First-principles data

Task: estimate the rev-vdW-DF2//r2SCAN+rVV10 result for the reaction HfCl4 → HfCl4* (between the inhibitors) at a full inhibitor layer of (dimethylamino)trimethylsilane (bound by SiMe3(NMe2) → SiC5H14N* + ½ H2; 2.0 per nm²) on bare Rh(111) (0.99 nm² cell) (remark: not checked against measurements; its electronic state is in doubt; r2SCAN+rVV10's magnetism here may be an artefact; the inhibitors move aside, over an unknown barrier).
Answer: final-state energy with products adsorbed, relative to reactants at infinite separation -1.46 eV

Q: What does ωB97M-V//r2SCAN+rVV10 give for the reaction [C3H3N2]H* + Hf(NMe2)4 → [C3H3N2]Hf(NMe2)3* + HNMe2 (Hf(NMe2)4 = tetrakis(dimethylamido)hafnium) at a full inhibitor layer of imidazole (bound by imidazole + OH* → C3H3N2* + H2O; 3.3 per nm²), less one molecule per cell, on amorphous HfO2 with 6.7 OH per nm² (1.19 nm² cell) (remark: not checked against measurements; one patch of a glass that a learned potential made; other bonds change too)?
A: The final-state energy with products adsorbed, relative to reactants at infinite separation is -2.44 eV and the reaction energy from the separated reactants to the separated products is -2.00 eV.

Task: estimate the RPBE//r2SCAN+rVV10 result for the reaction C6H18NSi2* + H2 → SiMe3(NHSiMe3) + H* at a full inhibitor layer of hexamethyldisilazane (bound by SiMe3(NHSiMe3) → Si2C6H18N* + ½ H2; 1.9 per nm²) on bare Ru(0001) (1.57 nm² cell) (remark: r2SCAN+rVV10 missed its lab check on layers' densities and losses).
Answer: final-state energy with products adsorbed, relative to reactants at infinite separation -0.80 eV, reaction energy from the separated reactants to the separated products -1.81 eV and desorption energy of the gaseous by-product -1.01 eV

Task: estimate the r2SCAN+rVV10 result for the reaction MoO2Cl2 → MoO2Cl* + Cl* on W(110) with a (2×1) array of threefold-coordinated O adatoms at a coverage of 0.5 ML (1.13 nm² supercell) (remark: not checked against measurements; a structure isn't fully relaxed; other bonds change too).
Answer: annealed-surface reaction energy, separated reactants to adsorbed products -2.91 eV

Task: estimate the ωB97M-V//r2SCAN+rVV10 result for the reaction Cl* + PH2(tBu) → PH(tBu)* + HCl (PH2(tBu) = (tert-butyl)phosphine) on Cl-terminated Si₀.₅Ge₀.₅(100)-(2×1) (one Cl per dimer atom) (1.22 nm² supercell) (remark: not checked against measurements; one random arrangement of the alloy; the gaseous product is hardly bound there).
Answer: final-state energy with products adsorbed, relative to reactants at infinite separation 0.27 eV

Task: estimate the optB88-vdW//r2SCAN+rVV10 result for the reaction MoO2Cl2 → MoO2Cl* + Cl* at a full inhibitor layer of 1,2-ethanedithiol (bound by ethanedithiol → C2H5S2* + ½ H2; 3.4 per nm²) on clean (100) surface of TiN (1.78 nm² supercell) (remark: not checked against measurements; the inhibitors move aside, over an unknown barrier; the reference layer relaxed to a lower form).
Answer: final-state energy with products adsorbed, relative to reactants at infinite separation -1.14 eV

Q: What does r2SCAN+rVV10 give for the reaction Mo(C6H6)2 → C12H11Mo* + H* (by C-H scission) on clean (111) facet of Cu (0.88 nm² supercell) (remark: not checked against measurements; a structure isn't fully relaxed)?
A: The annealed-surface reaction energy, separated reactants to adsorbed products is -1.44 eV.

Task: estimate the HSE06-D3(BJ)//r2SCAN+rVV10 result for the reaction Mo(NtBu)2(NMe2)* + H2 → MoH(NtBu)2* + HNMe2 on amorphous MoO3 with 4.1 OH per nm² (a model of molybdenum's native oxide), carrying the product of O-H* + Mo(NtBu)2(NMe2)2 → O-Mo(NtBu)2(NMe2)* + HNMe2 (1.46 nm² supercell) (remark: not checked against measurements; one patch of a glass that a learned potential made).
Answer: reaction energy from the separated reactants to the separated products 0.58 eV